Computed values

- orthorhombic cadmium antimonide (Pbca, No. 61): optB86b-vdW formation enthalpy 0.0 eV/atom [measured: formation enthalpy -14.4 kJ/mol (298 K)]